Simulation summary

formula	symmetry	system	functional	remark	result
NiNbGe	I4/mmm, no. 139	-	PBEsol	-	average DOS within approximately ±0.2 eV of the Fermi level 0.694 states/eV per atom; G_Hill 98.78 GPa; Young's modulus (Voigt–Reuss–Hill average) 255.1 GPa; elastic stiffness constant C11 295.0 GPa; elastic stiffness constant C12 162.9 GPa; elastic stiffness constant C13 138.5 GPa
SnCdRb₂	Cmcm, no. 63	-	r2SCAN	-	a 11.44 angstrom; unit-cell parameter b 8.749 angstrom; lattice parameter c 6.714 angstrom
scandium(III) telluride (Sc₂Te₃)	R3̄, no. 148	(112̄0) face, thickness t = 7.0 Å	r2SCAN+SOC	doubtful: it includes the strain energy of another functional's geometry	E_surf 0.53 J/m2
Pb4SeTeS2	Cmmm	-	PBEsol	doubtful: the cell and its end members may not have kept one structure	mixing enthalpy with respect to Cmmm Pb₄SeTe₃ and Cmmm Pb₄SeS₃ 39.84 meV/atom
Cu2ZnSiSe4	Pmn21	Pb substituting for Si, 1 in 4	DSH	-	calculated HOMO-LUMO gap 1.228 eV
NiLaSi₂	-	(112̄0)-oriented film, approximately 8 Å thick, indexed in the ordered unit cell, with Nd on the outermost La sites	PBEsol	-	vacuum work function 3.81 eV
HfPdZn2	F-43m	(110) surface, 6.7 Å film	MS-PBEl	doubtful: it includes the strain energy of another functional's geometry	E_surf 1.53 J/m2
AlZnRhIr	F4̄3m, no. 216	-	optB88-vdW	-	heat of formation -0.66 eV atom⁻¹